Computed values

LAK on r2SCAN geometries gives an In atom (bonded to 5 O; 3.19 Å from the defect) at an O vacancy holding two H (charge +2; as one H on metal and a hydroxyl; the missing O was bonded to 3 In; nearest metals In at 2.1 Å, In at 2.1 Å, In at 2.2 Å, In at 3.0 Å and In at 3.5 Å) in a-In–Ga–Zn–O with cation ratio In:Ga:Zn = 4:1:1 (remark: such values missed their lab check, which had only other elements; a learned potential made the glass; the structure isn't a minimum in HSE06) a quadrupole coupling C_Q of ¹¹⁵In of 237 MHz. LAK on r2SCAN geometries predicts that an In atom (bonded to 4 O; to 5 O without the defect; 2.45 Å from the defect) at an O vacancy holding one H (charge +1; as H on metal; the missing O was bonded to 3 In and 1 Ga; nearest metals In at 2.3 Å, In at 2.4 Å, Ga at 2.4 Å, In at 2.5 Å and Ga at 2.8 Å) in amorphous In-Ga-Zn oxide (In:Ga:Zn = 2:3:1) (remark: such values missed their lab check, which had only other elements; a learned potential made the glass; the sign means little, as η is near 1) has a quadrupole coupling C_Q of ¹¹⁵In of -75 MHz. LAK on r2SCAN geometries gives an In atom (bonded to 6 O; 3.84 Å from the defect) at an O vacancy with one H 3.1 Å away (charge -1; as H on metal; the missing O was bonded to 4 In; the metals nearest to the vacant site are In at 1.7 Å, In at 1.9 Å, In at 2.2 Å, In at 3.1 Å and In at 3.7 Å) in a-In–Ga–Zn–O with cation ratio In:Ga:Zn = 10:1:1 (remark: such values missed their lab check, which had only other elements; a learned potential made the glass; it may ionize in a larger cell; metals trap two of the electrons, and in HSE06 such forms are almost never as stable as charge +1) a quadrupole coupling C_Q of ¹¹⁵In of -136 MHz. HSE06 on r2SCAN geometries predicts that an In atom (bonded to 6 O; 3.61 Å from the defect) at an O vacancy holding one H (charge +1; as H on metal; the missing O was bonded to 3 In and 1 Zn; nearest metals In at 2.1 Å, Zn at 2.4 Å, In at 2.6 Å, In at 2.7 Å and In at 3.0 Å) in In-Zn-O in the amorphous phase (In:Zn at. ratio 2:1) (remark: such values missed their lab check, which had only other elements; a learned potential made the glass; includes a lasting rearrangement of the glass) has a quadrupole coupling C_Q of ¹¹⁵In of -193 MHz.